DFT results

[transition-state theory on optB88-vdW//r2SCAN+rVV10] clean Cu(111) surface, reaction HfCp(NMe2)3 → C11H22HfN3* + H* (by C-H scission; HfCp(NMe2)3 = (cyclopentadienyl)tris(dimethylamido)hafnium) at a full inhibitor layer of hexafluoroacetylacetone (enol) (bound by Hhfac → C5HO2F6* + ½ H2; 2.7 per nm²), less one molecule per cell,, 1.48 nm² cell, gas at 10 Pa (remark: not checked against measurements; a product has no bond to the surface, and might desorb; an unconfirmed saddle; the inhibitors move aside, over an unknown barrier; with estimated vibrations): log10(k_rev/s⁻¹) at 250 °C = 9.1
[ωB97M-V//ωB97X-D3(BJ)] gas-phase DEA reaction CHFBrI + e⁻ → CFBrI + H⁻ (remark: not checked against measurements): minimum energy thermochemically required for the reaction at 0 K = 3.30 eV
[PBEsol on r2SCAN geometries] Y [P63/mmc], slip by 1/3[2-1-10] on (0001) (remark: not checked against measurements): unstable stacking fault energy γ_usf with in-plane relaxation also allowed = 169 mJ/m²
[HSE06 on r2SCAN+rVV10 geometries] In- and Ta-codoped o-Hf₀.₅Zr₀.₅O₂ (Pca2₁), In at 12.5% and Ta at 12.5% of the cation sublattice, stress-free, one quasi-random Hf12Zr12In4Ta4O64 cell, uniform polarization reversal through the tetragonal structure: calculated band gap (at the transition state) = 5.39 eV
[DFT-r2SCAN] Si₃Ge:Al (P-4m2, [Al] = 3.8×10²⁰ cm⁻³, 1.04% of Si sites), ordered alloy, periodic array of neutral dopants, site beside 2 Si and 2 Ge, at the undoped r2SCAN lattice, site symmetry mm2, no spin-orbit coupling (remark: the same calculation in HSE06 missed its lab check; another form is close in energy, and other methods may prefer it): c-axis optical effective mass of the pure host with the Fermi level rigidly shifted to give the same hole density = 0.322 m₀, Drude optical mass transverse to c for the rigid valence bands of the undoped host with the same number of holes = 0.325 m₀
[optB88-vdW//r2SCAN+rVV10] bare Mo(110), inhibitor layer of 1-octanethiol (bound by OctSH → C8H17S* + ½ H2), 1.54 nm² cell (remark: r2SCAN+rVV10 missed its lab check on layers' densities and losses): reaction energy per molecule for raising the grafting density from 3.9 to 4.6 nm⁻² = -2.69 eV, reaction energy per molecule for raising the grafting density from 4.6 to 5.2 nm⁻² = -2.70 eV, reaction energy per molecule for raising the grafting density from 5.2 to 5.9 nm⁻² = -3.25 eV, reaction energy per molecule for raising the grafting density from 5.9 to 6.5 nm⁻² = 0.51 eV
[PBE0-D3(BJ)] gas-phase reaction YCl3 → YCl2 + Cl (remark: not checked against measurements): BDE at 298 K = 509.0 kJ mol⁻¹, ΔS(298 K, 1 bar) for the reaction = 134 J/(mol K)
[DFT-PBEsol] Al₃Nb [I4/mmm, no. 139], antisite disorder, D022 structure, long-range order parameter 0.00, where 1 is ordered and 0 random (remark: a cell changed shape, which a film might not allow): DOS at EF = 0.52 states/(eV atom), energy per atom relative to the perfect crystal = 0.282 eV per atom
[DFT-r2SCAN] Si adatom on Ru/Si-terminated Pnma Ru2Si(010), ideal cut (remark: not checked against measurements; this ideal face wouldn't be stable in equilibrium): hop-rate prefactor across [100] (Vineyard, harmonic approximation) = 11 THz, unstable-mode frequency at the saddle point, across [100] (magnitude) = 0.9 THz
[ωB97M-V/SMD//B3LYP-D4] intermediate in the aqueous cleavage of the Si-H bond of SiH(SiH3)2-H (a cluster model of silicon) by HF2⁻, 2 further explicit waters, etchant at 1 mol/L, associative path; at this point: adduct: Wiberg index of the scissile Si–H bond to the leaving group = 0.78, q_IAO(central Si) = 0.39 e, IAO partial charge of the leaving hydrogen atom = -0.27 e, Si-F Wiberg bond order (new bond) = 0.24
[harmonic transition-state theory on rev-vdW-DF2] formation of Ta(CO)₄* and cyclo[CCHCHCHCH]* from Ta(cyclo[CCHCHCHCH])(CO)₄* on the TaSi₂(101̄2) surface terminated by Si atoms (remark: this method missed its lab check on barriers; the surface itself rearranges; the barrier may be far too high, as the path may not begin at the reactant's lowest pose): log10 kf(200 °C) in s⁻¹ = 5.6, log10 kf(300 °C) in s⁻¹ = 7.5, log10 kf(400 °C) in s⁻¹ = 8.7, log10 of the site-normalized backward rate constant in s⁻¹ at unit coverages, 300 °C = 2.1
[harmonic transition-state theory on optB88-vdW//rev-vdW-DF2] reaction Ta(N(CH3)2)5(NH2)* → Ta(N(CH3)2)5* + NH2* on N-terminated ε-TaN(10-11) (remark: the same calculation in rev-vdW-DF2 missed its lab check on barriers): log10 kf(200 °C) in s⁻¹ = 4.7, log10 kf(300 °C) in s⁻¹ = 6.0, log10 kf(400 °C) in s⁻¹ = 7.0, log10 of the site-normalized backward rate constant in s⁻¹ at unit coverages, 300 °C = -6.3
[scalar-relativistic PBE0] an isolated pair of neutral Ar and Pb atoms, lowest electronic state found, head-on collision, by centre-of-mass energy (remark: not checked against measurements): closest-approach distance at 300 eV = 0.881 Å, closest-approach distance at 1000 eV = 0.634 Å, closest-approach distance at 3000 eV = 0.4424 Å
[r2SCAN+rVV10] InGaZnO₄ (amorphous, initially bare) after 2-for-1 substitution of F for O at 1.7 O sites per square nanometer, 1.16 nm² cell (remark: from a provisional projection; one patch of a glass that a learned potential made): mean ICOHP of the intact Ga–O back bonds before modification, for surface Ga bonded to 1 F of the added atoms = -5.45 eV, final-state average ICOHP of the unbroken back bonds to O of surface Ga atoms having 1 added F neighbors = -5.79 eV
[ωB97M-V//PBE0-D3(BJ)] gas-phase reaction WF6 + H2 → WHF5 + HF (remark: not checked against measurements): molar enthalpy of reaction, Δ_rH_m, at 298 K = 152.3 kJ mol⁻¹, reaction free energy at 298 K and 1 bar = 138 kJ mol⁻¹, reaction free energy at 500 K and 1 bar = 130 kJ mol⁻¹, reaction free energy at 700 K and 1 bar = 122 kJ mol⁻¹
[DFT-r2SCAN] Pt [Fm3̄m, no. 225], Mn on Pt's site at the coherent twin boundary on (111): Bader charge on Mn at the site closest to the fault plane = 1.12 e, nearest-neighbour distance of Mn at the site closest to the fault plane = 2.762 Å, Bader charge of Mn far from the fault = 1.13 e, Mn nearest-neighbour distance far from the fault plane = 2.751 Å, relaxation volume at a bulk-like site far from the fault plane = -1.1 Å3
[rev-vdW-DF2//r2SCAN+rVV10] methylated amorphous SiO2 (a model of SiOCH), with 2.8 Si-CH3 and 1.4 OH per nm², reaction C5HF6O2* + H2 → Hhfac + H* at a full inhibitor layer of hexafluoroacetylacetone (enol) (bound by Hhfac + OH* → C5HO2F6* + H2O; 0.7 per nm²), 1.45 nm² cell (remark: r2SCAN+rVV10 missed its lab check on layers' densities and losses; one patch of a glass that a learned potential made; the slab may have a lower form): activation barrier from the adsorbed state = 1.60 eV, apparent activation energy relative to the separated reactants = 1.55 eV, reaction energy before product desorption, relative to the separated reactants = 0.29 eV, ΔE_rxn (separated reactants → separated products) = 0.77 eV, byproduct desorption energy, E_des = 0.48 eV
[B2GP-PLYP-D3(BJ)//ωB97X-D3(BJ)] GaO⁻ + OH channel of dissociative attachment to GaO(OH) in the gas phase (remark: not checked against measurements): minimum energy thermochemically required for the reaction at 0 K = 1.23 eV
[DFT-HSE06] beta-Si3N4 [P63/m], interstitial N, in its lowest form at each charge (remark: not checked against measurements): (0/+) CTL above the VBM = 1.18 eV, pressure coefficient of the (+1/0) transition level relative to the valence band maximum = -2 meV/GPa, pressure coefficient of the energy separation from the (+1/0) level up to the CBM = 16 meV/GPa
[rev-vdW-DF2] the reaction Ir(MeCp)(chd)* → Ir(cyclo[C(CH2)CHCHCHCH])(chd)* + H* on Ir(111) precovered with 5.6 NH per nm², 1.61 nm² cell, chd: 1,3-cyclohexadiene (remark: this method missed its lab check on clean surfaces' barriers; the layer has a lower arrangement that the search missed; the barrier may be too high, as the path starts above the reactants' lowest state; the search may have missed a lower arrangement of the layer; it binds differently on the clean surface): ΔETS relative to the clean surface (gas-phase reference for both) = 0.83 eV
[HSE06 (partly with r2SCAN force constants) + T-matrix and Boltzmann transport] cubic BP, Ge-for-P substitution, charge -1, no free-carrier scattering, 1e20 defects/cm³ (remark: the same calculation in r2SCAN missed its lab check on dopants that give free carriers): ⟨τph-def⁻¹⟩ at 1.5 THz (mass difference only) = 0.065 ns⁻¹, ⟨τph-def⁻¹⟩ at 2 THz (mass difference only) = 0.22 ns⁻¹, ⟨τph-def⁻¹⟩ at 3 THz (mass difference only) = 1.5 ns⁻¹, ⟨τph-def⁻¹⟩ at 4 THz (mass difference only) = 7.2 ns⁻¹, ⟨τph-def⁻¹⟩ at 6 THz (mass difference only) = 150 ns⁻¹, ⟨τph-def⁻¹⟩ at 8 THz (mass difference only) = 84 ns⁻¹
[DFT-r2SCAN] amorphous indium zinc oxide with an atomic In:Zn ratio of 2:1, Zn atom (bonded to 4 O at 1.91 to 2.09 Å), defect-free, quenched sample 2 (remark: such values missed their lab check; a learned potential made the glass): C_Q(⁶⁷Zn) = 23.9 MHz, quadrupole asymmetry parameter η = 0.77
[r2SCAN+rVV10] polar orthorhombic (Pca21) HfO₂ with Ca on 3.12% of the cation sites and compensating vacancies on 1.56% of the O sites, (111) film at +2% biaxial strain, one quasi-random Hf31CaO63 cell, single domain, axis 1 the long one and 3 along the polarization as counted from fluorite (remark: not checked against measurements): C44 = 84 GPa, C55 = 70 GPa, C66 = 109 GPa
[PBE0-D3(BJ)//ωB97X-D3(BJ)] gas-phase dissociation BMe(OtBu) → B(OtBu) + CH3 (remark: not checked against measurements): 0 K bond dissociation energy = 2.56 eV